Computed values

Experiment gives TeO2 (P41212) a cohesive energy of 241.8 kcal/mol. Experiment gives TeO2 (α (paratellurite), P41212) a density of 6 g/cm³ (single crystal). r2SCAN meta-GGA predicts that γ-tellurium dioxide [P2$_1$2$_1$2$_1$, #19] has a ρ of 5.57 g/cm³, a decomposition energy (negative if stable) of -64 meV atom⁻¹ and a crystal binding energy relative to isolated atoms of 3.71 eV atom⁻¹.
r2SCAN meta-GGA gives Sc$_4$ZrC$_3$SbHF [P6$_3$mc, #186] a ρ of 4.81 g/cm³, a crystal binding energy relative to isolated atoms of 5.85 eV atom⁻¹ and an electronic density of states at the Fermi level N(E$_F$) of 0.168 per eV per atom.
r2SCAN meta-GGA gives TlTa$_4$Sb$_{11}$O$_{32}$ [P1, #1] a ρ of 7.18 g/cm³, a decomposition energy (negative if stable) of 36 meV atom⁻¹ and a crystal binding energy relative to isolated atoms of 5.07 eV atom⁻¹.
As measured, B2O3 (amorphous) has a density of 1.85 g/cm³. As measured, B2O3 (phase not stated) has a cohesive energy of 6.18 eV per atom. r2SCAN meta-GGA predicts that boron trioxide [I4/mcm, #140] has a ρ of 2.13 g/cm³, a decomposition energy (negative if stable) of 70 meV atom⁻¹ and a crystal binding energy relative to isolated atoms of 6.65 eV atom⁻¹.
r2SCAN meta-GGA predicts that CoNi12Ga3 [Im-3m] has a ρ of 9.20 g/cm³, a decomposition energy (negative if stable) of 10 meV atom⁻¹, a crystal binding energy relative to isolated atoms of 4.52 eV atom⁻¹ and an electronic density of states at the Fermi level N(E$_F$) of 0.68 per eV per atom.
r2SCAN meta-GGA predicts that intermetallic AuBeAl [F$\bar{4}$3m, #216] has a ρ of 8.02 g/cm³, a crystal binding energy relative to isolated atoms of 3.77 eV atom⁻¹ and an electronic density of states at the Fermi level N(E$_F$) of 0.34 per eV per atom.
r2SCAN meta-GGA predicts that Re$_2$RuC (rhenium ruthenium carbide) [P$\bar{6}$m2, #187] has a ρ of 16.69 g/cm³, a decomposition energy (negative if stable) of 56 meV atom⁻¹, a crystal binding energy relative to isolated atoms of 7.28 eV atom⁻¹ and an electronic density of states at the Fermi level N(E$_F$) of 0.42 per eV per atom.
r2SCAN+U gives NaLa$_2$SbO$_6$ [P2$_1$/c, #14] a ρ of 6.21 g/cm³ and a decomposition energy (negative if stable) of -17 meV atom⁻¹.